* CaBr<sub>2</sub>·H<sub>2</sub>O (Pnma): r2SCAN+rVV10 distance between the nearest oxygen and hydrogen atoms 0.97 angstrom, distance between the nearest calcium and oxygen atoms 2.49 angstrom, distance between the nearest hydrogen and bromine atoms 2.60 angstrom
* Ac<sub>2</sub>HgF<sub>8</sub> (C2/m): r2SCAN + spin-orbit coupling hole-band spin splitting 0.00 meV, coefficient α of the SOC-induced valence-band spin splitting 0.00 eV Å, conduction-band spin splitting Δ<sub>c</sub> 0.00 meV, conduction band spin splitting parameter α<sub>c</sub> 0.00 eV Å